Calculated properties

Cr5Rh (P4/mmm, tetragonal) by optB86b-vdW (remark: doubtful: it includes the strain energy of another functional's geometry) -> formation energy 0.15 eV/atom
TaGe (P6_3/mmc, hexagonal) by PBEsol -> formation energy -0.20 eV/atom